DFT results

According to PW6B95-D3(BJ)//ωB97X-D3(BJ), the gas-phase oxidative addition Ir(EtCp) + H2O → IrH(EtCp)(OH) (remark: the same calculation in ωB97M-V missed its lab check on transition metals' reaction enthalpies; strong spin-orbit coupling is left out) has a reaction enthalpy ΔH_r (298 K) of -271.5 kJ mol⁻¹.
At the PBE0-D3(BJ)//ωB97X-D3(BJ) level, the vapor-phase abstraction reaction of TaI5 with hydrogen atoms producing TaI4 and HI (remark: the same calculation in ωB97M-V missed its lab check on transition metals' reaction enthalpies; strong spin-orbit coupling is left out) shows a reaction enthalpy ΔH_r (298 K) of -108.7 kJ mol⁻¹.
According to ωB97M-V//PBE0-D3(BJ), the gas-phase reaction TiF4 + H2 → TiHF3 + HF (remark: not checked against measurements) has a ΔrH(298 K) of 181.1 kJ mol⁻¹, a reaction Gibbs free energy at 298 K and 1 bar of 170 kJ mol⁻¹, a reaction Gibbs free energy at 500 K and 1 bar of 164 kJ mol⁻¹ and a reaction Gibbs free energy at 700 K and 1 bar of 157 kJ mol⁻¹.
According to ωB97M(2)//PBE0-D3(BJ), the gas-phase reaction SeH(SiH3) → Se + SiH4 (remark: not checked against measurements) has a ΔrH(298 K) of 250.1 kJ mol⁻¹.